Calculated properties

Compound & Space group & Theory & Result \\
\hline
F$_7$PuTc & P2$_1$, monoclinic & DFT-r2SCAN & calculated band gap 0.53 eV \\
NpO$_8$PdSc$_2$ & Cmmm, orthorhombic & DFT-r2SCAN & electron effective mass m$_n$* (density of states) 1.4 m0; effective density of states for electrons at T = 300 K 4.2e+19 cm⁻³; energy of the next same-spin conduction band above the lowest conduction band 0.20 eV; hole effective mass 2.2 m0; hole density-of-states effective mass 2.4 m0; effective density of states for holes at T = 300 K 9.2e+19 cm⁻³ \\
CaCu$_9$Y$_2$ & R-3m, rhombohedral & DFT-r2SCAN & Ca-3d N(E$_F$) per eV per Ca atom 0.47; Y-4d N(E$_F$) per eV per Y atom 1.19; Cu-3d N(E$_F$) per eV per Cu atom 0.12 \\
CeO$_4$ScSr & Cmc2$_1$, orthorhombic & r2SCAN+U & magnetic moment per atom 0.14 μ_B/atom \\